Relaxed structures from a DFT study of these cases:
- C on O's site with added H near the interface of amorphous Al2O3 on amorphous InGa3Zn2O8
- C on O's site near the interface of amorphous Al2O3 on amorphous InGa3Zn2O8

They can include metastable forms and reference structures, such as a clean host or a free molecule. Learned potentials proposed many of the starting structures, and made any amorphous part.

A periodic cell (Al52CGa30In10O157Zn20, charge -2), relaxed in HSE06:
270
Lattice="11 0 0 0 11 0 0 0 25.3497" pbc="T T T"
Ga 8.368 3.912 0.234
O 7.867 9.332 0.248
O 0.3 9.878 0.293
In 2.54 3.866 0.417
Zn 7.529 0.291 0.68
Zn 3.612 0.61 0.677
O 5.61 7.163 0.731
Ga 9.596 9.052 0.933
Ga 5.54 5.217 0.992
Ga 3.457 7.314 1.035
O 3.684 5.438 1.131
O 8.95 5.465 1.149
O 5.789 3.153 1.213
In 10.976 6.163 1.22
O 1.516 7.684 1.194
O 8.979 2.823 1.604
O 2.99 2.251 1.664
Zn 10.925 2.858 1.655
O 0.348 0.973 1.753
O 3.318 10.038 1.754
Zn 1.462 9.647 1.91
O 9.002 10.508 2.141
O 6.284 0.315 2.174
O 0.743 4.466 2.321
O 9.88 7.763 2.325
Ga 6.022 2.054 2.633
O 5.969 5.471 2.834
Zn 8.301 6.321 2.797
O 3.943 7.753 2.829
O 7.265 7.917 3.139
Ga 10.303 0.345 3.152
Zn 8.696 3.522 3.342
Ga 5.623 7.238 3.441
In 7.309 9.945 3.42
Ga 2.831 1.97 3.452
Ga 3.882 9.77 3.489
O 0.395 9.803 3.606
O 4.645 2.493 3.886
O 0.965 6.727 3.926
O 7.252 2.34 3.974
Zn 4.779 4.537 3.999
Ga 10.706 8.052 3.964
O 2.916 0.295 4.107
Ga 1.259 4.798 4.06
O 9.928 1.779 4.288
O 8.652 5.127 4.32
O 5.482 9.641 4.369
O 1.732 2.907 4.531
Zn 2.809 7.107 4.463
O 3.071 5.168 4.645
O 8.595 10.579 4.955
O 3.081 8.881 5.113
Zn 1.69 10.273 5.128
Ga 8.22 1.393 5.283
O 5.194 7.106 5.275
Ga 5.429 2.341 5.62
O 9.924 7.929 5.593
O 5.871 4.162 5.694
Zn 10.654 2.828 5.833
O 0.438 4.635 5.757
Ga 4.86 8.812 6.064
O 6.581 1.047 6.198
In 7.771 4.868 6.226
O 8.704 2.748 6.543
In 2.343 3.816 6.525
Zn 4.781 5.781 6.609
Zn 10.684 6.261 6.574
O 0.589 10.314 6.633
In 8.883 9.356 6.667
O 3.965 2.398 6.751
O 6.859 8.973 7.1
O 4.57 10.385 7.058
O 0.894 2.374 7.358
O 1.228 7.116 7.36
O 9.139 5.619 7.478
Zn 1.55 0.55 7.748
O 3.364 5.135 7.683
Ga 0.803 8.801 7.71
Ga 6.352 10.715 7.658
O 6.263 5.806 7.854
O 4.247 7.957 7.975
O 8.492 0.041 8.068
O 10.065 8.924 8.449
Ga 4.388 1.901 8.464
In 7.995 2.161 8.531
Zn 2.709 6.7 8.672
Ga 3.867 9.731 8.701
O 6.074 1.241 8.775
O 3.134 0.687 8.921
O 2.019 9.491 8.866
In 6.119 7.67 9.032
Ga 0.313 2.62 9.142
Ga 5.61 4.708 9.277
Zn 8.848 5.106 9.33
O 7.229 3.886 9.422
O 0.173 0.739 9.545
O 9.628 3.114 9.508
O 5.624 9.773 9.543
O 4.403 3.291 9.665
O 1.527 3.846 9.671
Ga 9.53 10.798 9.693
O 7.954 7.276 9.892
Ga 9.687 7.862 9.927
O 5.024 6.124 10.261
O 10.271 6.185 10.253
Zn 1.826 10.894 10.363
O 8.237 0.922 10.537
O 2.011 6.985 10.512
Zn 6.281 0.302 10.713
Ga 2.916 3.229 10.76
O 9.946 9.447 10.981
In 0.909 5.329 11.211
O 3.035 9.738 11.341
O 2.258 1.619 11.419
In 9.05 2.593 11.643
Zn 8.045 6.517 11.804
Ga 2.41 8.122 11.898
O 5.172 1.201 12.014
O 10.998 3.379 11.983
O 2.791 4.5 12.032
O 8.543 4.702 12.106
Ga 5.032 6.05 12.148
O 6.318 7.377 12.185
Zn 3.591 0.22 12.477
Ga 0.975 1.638 12.795
Ga 10.055 9.17 12.873
O 10.173 1.137 12.972
O 3.653 7.258 12.978
O 8.691 7.969 13.034
O 0.772 8.313 13.033
Ga 5.859 2.504 13.152
O 7.72 2.456 13.303
C 5.662 4.478 13.287
O 0.435 5.65 13.306
O 1.882 0.134 13.497
Ga 6.903 8.423 13.557
O 6.666 10.2 13.632
Al 10.989 4.024 13.662
Zn 3.691 4.196 13.704
Al 7.927 4.256 13.692
O 1.246 2.873 14.128
Al 0.628 7.045 14.309
O 9.865 10.041 14.51
O 9.543 3.852 14.62
Ga 9.63 0.905 14.746
O 7.689 5.686 14.761
Al 3.736 7.495 14.796
O 5.499 1.616 14.926
O 5.822 7.577 14.951
O 3.366 9.319 15.027
Al 6.482 0.092 15.097
Al 5.871 5.564 15.052
Al 2.014 10.515 15.11
O 4.111 5.79 15.228
O 2.041 6.849 15.274
O 10.334 7.302 15.46
O 3.225 3.498 15.584
O 8.073 0.582 15.793
Al 1.532 2.574 15.89
Al 8.698 6.613 15.915
O 2.366 0.989 16.026
Al 2.544 5.226 15.972
Al 10.024 9.006 16.01
O 10.643 1.891 16.07
Al 4.807 2.806 16.102
O 8.276 8.384 16.064
O 0.763 9.692 16.082
O 0.87 4.324 16.221
O 5.924 4.179 16.324
O 5.798 9.929 16.281
Al 9.908 3.607 16.434
Al 6.546 8.238 16.619
Al 4.154 9.481 16.618
O 8.184 2.953 17.024
O 9.129 5.207 16.959
O 6.98 6.452 17.112
O 4.23 7.805 17.057
Al 7.384 4.546 17.282
Al 8.062 1.281 17.444
O 4.46 2.021 17.619
O 3.041 10.265 17.638
O 2.705 5.412 17.703
O 1.687 2.553 17.833
Al 1.298 9.665 17.777
Al 2.84 1.087 17.892
O 10.298 9.132 18.095
Al 1.248 4.387 18.247
Al 3.055 7.082 18.168
O 6.644 0.646 18.289
O 10.434 3.491 18.267
O 1.554 8.014 18.27
O 6.865 8.622 18.364
O 9.449 0.812 18.457
Al 0.042 1.813 18.5
O 1.003 0.209 18.607
O 0.215 5.785 18.634
Al 9.547 5.108 18.93
Al 7.358 6.942 18.859
Al 10.873 7.486 18.947
O 7.591 4.842 19.046
O 9.097 6.943 19.077
Al 5.285 1.619 19.174
Al 6.487 10.116 19.332
Al 9.557 10.255 19.326
O 3.574 0.987 19.635
O 4.87 9.405 19.736
O 3.6 6.866 19.817
O 1.961 4.273 20.047
O 6.08 2.986 20.11
O 6.104 6.527 20.072
O 0.564 1.895 20.25
O 8.055 10.02 20.202
Al 1.06 0.165 20.481
Al 6.301 4.779 20.474
O 5.893 0.544 20.607
O 2.223 9.791 20.607
O 9.852 4.762 20.666
O 0.288 7.568 20.677
Al 5.024 7.87 20.688
Al 3.888 10.537 20.664
Al 3.031 5.51 20.774
O 10.516 10.342 20.78
Al 1.388 3.063 21.208
O 4.463 4.637 21.375
Al 6.678 1.917 21.454
Al 0.125 5.878 21.476
Al 1.844 8.171 21.534
O 6.337 8.579 21.728
O 1.881 6.257 21.889
O 3.679 8.215 21.929
Al 7.709 9.565 21.885
O 8.356 2.358 21.992
O 7.294 4.9 22.031
O 2.767 2.47 22.239
Al 9.001 4.255 22.157
O 1.099 0.401 22.285
O 0.453 3.953 22.377
O 4.031 10.974 22.467
Al 4.222 3.416 22.637
Al 10.725 10.17 22.593
O 9.199 9.05 22.718
O 5.721 2.49 22.836
O 9.893 6.056 22.755
O 7.223 0.065 22.882
Al 2.576 0.842 23.034
O 0.923 8.832 23.05
Al 8.52 1.331 23.454
Al 6.661 5.757 23.455
O 5.097 6.394 23.453
Al 9.332 7.474 23.549
Al 4.301 7.91 23.514
Al 5.486 10.791 23.509
O 10.031 0.459 23.884
O 9.329 3.812 23.962
Al 0.098 3.948 24.06
O 7.672 7.093 24.06
O 5.446 9.152 24.198
O 4.105 3.472 24.406
O 2.17 0.545 24.691
O 2.973 8.002 24.671
Al 5.765 2.593 24.761
O 6.689 4.57 24.848
Al 1.15 8.378 24.789
O 5.185 0.858 24.886
O 7.593 1.903 24.859
O 0.988 5.124 25.003
O 10.355 7.697 24.987
O 0.56 2.571 25.07
Al 6.648 8.17 25.073
Al 0.457 0.73 25.228

A periodic cell (Al52CGa30HIn10O157Zn20, charge +1), relaxed in r2SCAN:
271
Lattice="11 0 0 0 11 0 0 0 25.3497" pbc="T T T"
Ga 8.383 3.909 0.227
O 7.877 9.395 0.218
O 0.298 9.916 0.283
In 2.532 3.906 0.436
Zn 7.566 0.35 0.721
Zn 3.637 0.672 0.69
O 5.62 7.196 0.717
Ga 9.594 9.107 0.917
Ga 5.556 5.242 0.967
Ga 3.452 7.341 1.005
O 5.804 3.207 1.209
O 3.697 5.47 1.166
O 8.955 5.466 1.161
In 10.988 6.203 1.25
O 1.527 7.732 1.197
O 8.995 2.826 1.612
O 3 2.286 1.671
Zn 10.933 2.879 1.682
O 3.293 10.102 1.734
O 0.373 1 1.767
Zn 1.442 9.695 1.908
O 8.972 10.567 2.136
O 6.258 0.363 2.181
O 0.792 4.469 2.309
O 9.847 7.807 2.308
Ga 6.014 2.107 2.623
O 5.993 5.512 2.815
Zn 8.287 6.411 2.752
O 3.921 7.807 2.789
Ga 10.283 0.391 3.142
O 7.242 7.993 3.116
Zn 8.677 3.69 3.261
Ga 2.786 2.002 3.446
Ga 5.606 7.286 3.365
Ga 3.829 9.859 3.459
In 7.26 10.01 3.456
O 0.348 9.827 3.586
O 4.61 2.549 3.853
O 7.259 2.485 3.93
Zn 4.719 4.587 3.884
O 0.891 6.714 3.863
Ga 10.658 8.078 3.957
O 2.836 0.34 4.14
Ga 1.225 4.808 4.068
O 9.966 1.841 4.283
O 8.699 5.248 4.305
Zn 2.738 7.135 4.295
O 5.395 9.738 4.397
O 1.712 2.941 4.564
O 3.058 5.215 4.675
O 8.586 10.677 4.948
O 2.911 8.9 5.03
Zn 1.559 10.334 5.115
Ga 8.252 1.522 5.192
O 5.144 7.198 5.19
Ga 5.409 2.457 5.561
O 5.837 4.262 5.626
O 9.951 7.986 5.622
Zn 10.653 2.884 5.834
O 0.452 4.678 5.803
Ga 4.578 8.822 5.974
O 6.577 1.145 6.068
In 7.746 4.985 6.178
Zn 4.73 5.839 6.427
O 8.691 2.853 6.504
In 2.369 3.86 6.52
Zn 10.645 6.296 6.55
O 0.42 10.289 6.624
O 3.962 2.43 6.717
In 9.019 9.551 6.69
O 4.461 10.422 6.974
O 6.984 9.141 7.193
Ga 6.239 10.81 7.327
O 0.876 2.427 7.42
O 1.245 7.034 7.389
O 9.11 5.703 7.497
Zn 1.443 0.549 7.672
O 6.237 5.97 7.693
Ga 0.736 8.717 7.679
O 3.543 5.094 7.752
O 4.122 8.011 7.794
O 8.692 0.234 8.125
Ga 4.338 1.897 8.43
O 10.021 8.798 8.447
In 7.945 2.243 8.461
O 6.041 1.175 8.639
Ga 3.759 9.763 8.642
Zn 2.744 6.691 8.662
O 3.043 0.716 8.846
In 6.073 7.799 8.792
O 1.911 9.555 8.764
Ga 5.357 4.819 8.978
Ga 0.268 2.708 9.171
O 7.034 3.975 9.198
Zn 8.636 5.157 9.26
O 9.56 3.221 9.576
O 4.371 3.288 9.617
O 5.372 9.664 9.618
O 0.086 0.878 9.705
O 1.463 3.97 9.791
Ga 9.45 10.945 9.814
Ga 9.434 7.909 9.929
O 7.693 7.366 10.001
O 4.819 6.253 10.054
Zn 1.741 0.015 10.259
Zn 6.216 0.209 10.431
O 9.882 6.214 10.489
O 1.904 6.906 10.511
O 8.074 1 10.652
Ga 2.953 3.375 10.771
O 9.764 9.491 10.984
In 0.625 5.372 11.181
O 2.783 9.733 11.193
O 2.213 1.755 11.378
O 4.848 0.925 11.617
In 9.071 2.633 11.66
H 5.552 2.892 11.705
Zn 7.771 6.381 11.765
Ga 2.082 8.203 11.806
Ga 4.413 6.271 11.866
O 3.405 4.638 12.075
O 10.934 3.524 12.18
O 8.056 4.467 12.22
Zn 3.395 0.055 12.412
C 5.14 2.143 12.388
O 6.037 7.006 12.47
Ga 0.926 1.591 12.71
O 10.164 1.078 12.837
O 3.435 7.502 12.905
Ga 9.873 9.186 12.853
O 8.442 7.996 12.974
O 0.59 8.346 12.991
O 0.721 5.702 13.268
O 1.815 0.073 13.491
Zn 3.654 3.128 13.467
Ga 6.734 8.417 13.543
Ga 6.444 1.465 13.585
O 8.079 2.32 13.886
O 1.602 2.781 13.944
Al 0.366 4.122 13.915
Al 8.199 4.171 13.922
O 6.631 10.411 13.875
Al 0.738 7.101 14.29
O 9.759 10.061 14.474
Ga 9.55 0.962 14.677
O 9.761 4.165 14.672
Al 3.757 7.535 14.719
O 7.562 5.601 14.78
O 4.293 5.785 14.948
O 5.864 7.74 15.074
O 3.438 9.342 15.058
Al 2.052 10.51 15.125
O 2.153 6.87 15.264
O 5.747 1.466 15.359
O 10.372 7.329 15.354
O 3.437 3.431 15.489
Al 5.922 5.871 15.581
Al 6.61 10.935 15.601
O 1.04 4.329 15.744
O 10.698 1.988 15.837
Al 1.657 2.551 15.809
Al 2.734 5.182 15.775
Al 8.81 6.566 15.788
O 2.437 0.978 16.021
Al 10.021 9.049 15.992
O 8.254 0.38 16.058
O 8.322 8.292 16.122
O 0.754 9.708 16.054
Al 4.902 2.771 16.245
Al 9.941 3.609 16.424
O 5.954 4.186 16.393
O 5.8 9.817 16.599
Al 4.13 9.365 16.717
Al 6.652 8.239 16.796
O 9.114 5.23 16.944
O 8.246 2.926 16.977
O 4.208 7.672 17.041
O 6.82 6.412 17.14
Al 7.439 4.485 17.351
Al 8.134 1.294 17.584
O 2.753 5.327 17.553
O 3.016 10.231 17.644
O 4.437 2.041 17.733
O 1.717 2.618 17.75
Al 1.27 9.667 17.784
Al 2.839 1.057 17.933
Al 3.012 6.997 18.139
O 10.334 9.172 18.113
O 10.51 3.52 18.182
O 1.552 7.993 18.218
O 6.676 0.653 18.335
Al 1.403 4.39 18.352
O 9.545 0.898 18.548
O 6.991 8.553 18.512
O 1.064 0.269 18.581
Al 0.113 1.861 18.561
O 0.299 5.768 18.573
Al 9.635 5.105 18.954
Al 7.409 6.859 18.972
Al 10.919 7.474 18.955
O 7.651 4.834 19.075
O 9.161 6.904 19.073
Al 5.273 1.591 19.256
Al 6.514 10.081 19.434
Al 9.614 10.298 19.365
O 4.849 9.386 19.65
O 3.535 0.956 19.691
O 3.598 6.822 19.776
O 6.125 2.939 20.147
O 2.049 4.283 20.076
O 6.096 6.465 20.1
O 8.118 10.144 20.235
O 0.646 1.946 20.261
Al 1.145 0.193 20.493
Al 6.275 4.726 20.546
O 5.862 0.492 20.637
Al 5.045 7.864 20.635
O 2.234 9.765 20.588
O 9.934 4.73 20.67
O 0.334 7.523 20.677
Al 3.909 10.483 20.694
Al 3.091 5.536 20.844
O 10.601 10.36 20.783
Al 1.46 3.079 21.267
O 4.51 4.623 21.395
Al 6.718 1.839 21.511
Al 1.863 8.184 21.544
Al 0.183 5.861 21.553
O 6.404 8.645 21.567
O 1.941 6.282 21.946
O 3.73 8.236 21.885
Al 7.759 9.62 21.901
O 8.396 2.376 21.98
O 7.322 4.909 22.037
Al 9.009 4.247 22.148
O 1.155 0.437 22.285
O 2.824 2.48 22.27
O 0.547 4.022 22.406
O 4.049 10.959 22.491
Al 10.769 10.212 22.605
Al 4.263 3.427 22.682
O 9.237 9.087 22.724
O 9.894 6.06 22.761
O 7.239 0.141 22.859
O 5.752 2.49 22.857
O 0.951 8.857 23.044
Al 2.622 0.854 23.066
O 5.116 6.411 23.406
Al 8.584 1.405 23.481
Al 6.688 5.785 23.453
Al 4.315 7.924 23.494
Al 5.506 10.825 23.534
Al 9.352 7.498 23.55
O 10.078 0.508 23.882
O 9.361 3.784 23.946
O 7.684 7.135 24.045
Al 0.125 3.991 24.083
O 5.492 9.158 24.136
O 4.135 3.514 24.438
O 2.984 8.024 24.645
O 2.193 0.566 24.714
Al 5.789 2.623 24.778
O 6.717 4.597 24.831
Al 1.156 8.403 24.789
O 5.209 0.885 24.909
O 7.617 1.947 24.877
O 0.994 5.195 25.006
O 10.367 7.721 24.989
O 0.6 2.616 25.088
Al 6.673 8.21 25.073
Al 0.484 0.769 25.243

A periodic cell (Al52CGa30HIn10O157Zn20, charge +1), relaxed in r2SCAN:
271
Lattice="11 0 0 0 11 0 0 0 25.3497" pbc="T T T"
Ga 8.351 3.896 0.233
O 7.858 9.379 0.222
O 0.272 9.904 0.286
In 2.507 3.895 0.435
Zn 7.553 0.331 0.714
Zn 3.604 0.666 0.677
O 5.602 7.193 0.734
Ga 9.574 9.088 0.926
Ga 5.534 5.234 0.958
Ga 3.421 7.333 1.006
O 5.787 3.191 1.207
O 3.675 5.462 1.165
O 8.935 5.453 1.168
In 10.967 6.186 1.248
O 1.5 7.722 1.202
O 8.959 2.812 1.622
O 2.981 2.278 1.671
Zn 10.904 2.863 1.693
O 3.274 10.098 1.728
O 0.351 0.984 1.77
Zn 1.424 9.696 1.907
O 8.964 10.55 2.139
O 6.255 0.346 2.18
O 0.769 4.455 2.322
O 9.843 7.79 2.322
Ga 6.017 2.089 2.616
O 5.992 5.498 2.802
Zn 8.282 6.395 2.769
O 3.909 7.808 2.783
O 7.24 7.985 3.12
Ga 10.271 0.372 3.155
Zn 8.661 3.673 3.277
Ga 5.601 7.275 3.332
Ga 2.793 1.99 3.447
Ga 3.824 9.853 3.449
In 7.261 10.002 3.465
O 0.349 9.819 3.603
O 4.617 2.532 3.853
Zn 4.734 4.567 3.88
O 0.908 6.701 3.881
O 7.245 2.45 3.956
Ga 10.675 8.063 3.96
O 2.833 0.329 4.139
Ga 1.233 4.796 4.075
O 9.98 1.842 4.286
O 8.703 5.23 4.319
Zn 2.758 7.12 4.3
O 5.39 9.752 4.397
O 1.726 2.928 4.572
O 3.077 5.196 4.677
O 8.62 10.668 4.937
O 2.91 8.893 5.032
Zn 1.566 10.329 5.132
Ga 8.285 1.511 5.213
O 5.134 7.2 5.164
Ga 5.47 2.447 5.542
O 5.87 4.258 5.614
O 9.992 7.975 5.637
Zn 10.68 2.882 5.85
O 0.49 4.672 5.824
Ga 4.574 8.823 5.958
O 6.624 1.141 6.116
In 7.781 4.97 6.209
Zn 4.756 5.829 6.398
O 8.728 2.849 6.518
In 2.418 3.826 6.508
Zn 10.7 6.299 6.562
O 4.031 2.412 6.721
In 9.095 9.557 6.689
O 0.492 10.258 6.684
O 4.495 10.414 6.983
O 7.06 9.145 7.202
Ga 6.272 10.786 7.346
O 0.925 2.421 7.434
O 9.157 5.718 7.512
O 1.277 7.015 7.475
O 3.597 5.061 7.747
O 6.268 5.976 7.659
Zn 1.462 0.536 7.763
O 4.152 8.005 7.774
Ga 0.807 8.708 7.764
O 8.839 0.235 8.084
Ga 4.423 1.873 8.425
In 7.998 2.182 8.49
O 10.073 8.819 8.499
O 6.101 1.114 8.697
Zn 2.823 6.665 8.691
In 6.124 7.801 8.741
Ga 3.809 9.748 8.654
O 3.113 0.717 8.879
Ga 5.391 4.803 8.932
O 1.974 9.534 8.872
O 7.072 3.958 9.105
Ga 0.31 2.699 9.178
Zn 8.708 5.077 9.24
O 9.604 3.189 9.585
O 4.454 3.26 9.63
O 5.42 9.639 9.616
O 0.222 0.85 9.714
Ga 9.582 10.876 9.772
O 1.502 3.942 9.853
Ga 9.438 7.887 9.937
O 4.794 6.25 9.99
O 7.701 7.367 9.985
Zn 1.91 0.047 10.366
Zn 6.286 0.135 10.524
O 8.198 0.935 10.589
O 9.841 6.182 10.556
O 1.944 6.911 10.563
Ga 3.021 3.327 10.746
O 9.792 9.442 11.008
In 0.64 5.392 11.203
O 2.945 9.752 11.293
O 2.421 1.746 11.484
In 9.18 2.463 11.705
Zn 7.862 6.338 11.722
Ga 4.471 6.338 11.801
Ga 2.145 8.236 11.842
O 5.331 0.811 12.043
O 3.507 4.618 12.015
O 10.796 3.675 12.171
O 7.852 4.261 12.177
H 5.702 4.396 12.256
O 6.109 6.911 12.414
Zn 3.754 10.955 12.563
O 10.388 1.026 12.828
Ga 1.155 1.459 12.814
C 6.455 3.847 12.788
O 3.478 7.453 12.93
Ga 9.873 9.098 12.863
O 8.55 7.795 12.991
O 0.637 8.324 13.005
Ga 6.248 1.95 13.139
O 0.843 5.657 13.33
O 2.051 0.017 13.523
Ga 6.798 8.244 13.539
O 8.152 2.1 13.708
Zn 3.322 3.943 13.715
O 6.666 10.031 13.749
Al 0.217 4.117 13.897
O 1.517 2.848 13.958
Al 7.973 4.058 14.017
Al 0.772 7.094 14.311
O 9.747 10.022 14.454
Ga 9.496 0.93 14.601
O 9.624 4.105 14.657
O 7.583 5.641 14.796
Al 3.793 7.511 14.76
O 5.603 1.489 14.934
O 4.204 5.689 14.944
O 5.786 7.613 15.059
O 3.46 9.309 15.066
Al 2.09 10.473 15.174
Al 6.532 10.919 15.232
O 2.156 6.9 15.334
O 10.396 7.299 15.361
Al 5.902 5.791 15.53
O 3.334 3.445 15.562
O 10.65 1.97 15.828
Al 1.548 2.547 15.837
O 0.928 4.339 15.806
Al 8.831 6.53 15.764
O 8.114 0.4 15.915
Al 2.61 5.226 15.911
O 2.37 0.992 16.02
Al 10.007 9.016 15.979
O 0.745 9.681 16.041
Al 4.878 2.696 16.101
O 8.313 8.236 16.092
O 5.938 4.113 16.325
Al 9.893 3.592 16.428
O 5.813 9.86 16.444
Al 6.626 8.236 16.715
Al 4.164 9.379 16.718
O 8.196 2.904 16.944
O 9.082 5.211 16.955
O 6.745 6.365 17.143
O 4.19 7.681 17.064
Al 7.389 4.472 17.34
Al 8.072 1.234 17.478
O 4.463 1.955 17.607
O 2.695 5.344 17.647
O 2.99 10.229 17.595
O 1.679 2.615 17.765
Al 1.243 9.653 17.774
Al 2.816 1.058 17.897
O 10.296 9.15 18.085
O 10.457 3.495 18.197
Al 2.994 7.03 18.182
O 1.518 7.992 18.245
O 6.655 0.635 18.329
Al 1.325 4.374 18.398
O 6.932 8.561 18.438
O 9.492 0.848 18.465
Al 0.056 1.83 18.548
O 1.032 0.251 18.571
O 0.232 5.76 18.583
Al 7.342 6.862 18.92
Al 9.566 5.1 18.956
Al 10.866 7.466 18.958
O 7.607 4.807 19.068
O 9.096 6.906 19.072
Al 5.266 1.584 19.194
Al 9.564 10.275 19.336
Al 6.483 10.077 19.384
O 3.531 0.976 19.631
O 4.824 9.376 19.646
O 3.56 6.828 19.814
O 6.074 2.936 20.123
O 1.99 4.274 20.104
O 6.06 6.467 20.084
O 8.072 10.097 20.215
O 0.595 1.926 20.25
Al 1.098 0.175 20.482
Al 6.244 4.726 20.53
O 5.819 0.484 20.616
O 2.225 9.78 20.585
O 9.889 4.73 20.671
O 0.298 7.524 20.677
Al 5.008 7.86 20.651
Al 3.906 10.519 20.67
O 10.553 10.345 20.76
Al 3.046 5.526 20.863
Al 1.403 3.053 21.275
O 4.473 4.617 21.398
Al 6.671 1.838 21.487
Al 1.837 8.183 21.544
Al 0.14 5.859 21.551
O 6.357 8.615 21.603
O 3.691 8.226 21.901
Al 7.716 9.596 21.889
O 8.352 2.365 21.972
O 7.283 4.9 22.031
O 1.893 6.275 21.958
Al 8.973 4.239 22.15
O 1.107 0.429 22.274
O 2.782 2.464 22.264
O 0.489 3.996 22.41
O 4.02 10.959 22.48
Al 10.725 10.199 22.593
Al 4.225 3.41 22.675
O 9.2 9.074 22.715
O 7.202 0.121 22.847
O 5.717 2.477 22.847
O 9.859 6.053 22.765
O 0.917 8.856 23.041
Al 2.58 0.835 23.055
Al 6.655 5.777 23.45
O 5.08 6.4 23.431
Al 8.539 1.382 23.467
Al 4.286 7.918 23.502
Al 5.474 10.813 23.529
Al 9.318 7.49 23.552
O 10.037 0.492 23.876
O 9.319 3.78 23.952
O 7.652 7.124 24.049
Al 0.084 3.975 24.089
O 5.457 9.153 24.151
O 4.104 3.498 24.434
O 2.952 8.019 24.649
O 2.156 0.556 24.705
Al 5.76 2.608 24.773
O 6.688 4.586 24.829
Al 1.125 8.398 24.788
O 5.178 0.875 24.904
O 7.587 1.929 24.872
O 0.967 5.176 25.008
O 10.339 7.71 24.99
O 0.557 2.602 25.096
Al 6.645 8.203 25.077
Al 0.448 0.756 25.241
